At the DFT (r2SCAN) level, hexagonal gallium nitride (P6₃mc, no. 186) (wurtzite structure, in compression along [0001], other stresses relaxed) shows a Ga-N bond length (most elongated or least shortened bond) under a compressive strain of 10% of 1.937 Å, a Ga-N bond length (most elongated or least shortened bond) under a compressive strain of 12% of 1.939 Å, a Ga-N bond length (most elongated or least shortened bond) under a compressive strain of 12.8% of 1.940 Å, a Ga-N bond length (most elongated or least shortened bond) under a compressive strain of 14% of 1.943 Å and a Ga-N bond length (most elongated or least shortened bond) under a compressive strain of 16% of 1.951 Å.